Computed values

crystal; space group; theory; result
K2PdBr3Cl; Amm2, No. 38; DFT (PBEsol); "max. Γ phonon freq. (computed cell) 308.3 cm-1; ΔE_mix vs. P4/mmm K2PdBr4 and P4/mmm K2PdCl4 0.984 meV/atom"
TiSiC2; P3m1, No. 156; DFT (PBE); max. Γ phonon freq. (computed cell) 742.6 cm-1
elpasolite Cs2NaScF6; Fm-3m, No. 225; DFT-LDA; max. Γ phonon freq. (computed cell) 499.2 cm-1
In5GaP3As3; P31m, No. 157; DFT (PBE); "max. Γ phonon freq. (computed cell) 309.8 cm-1; ΔE_mix vs. P3m1 In2PAs and P3m1 Ga2PAs 12.54 meV/atom"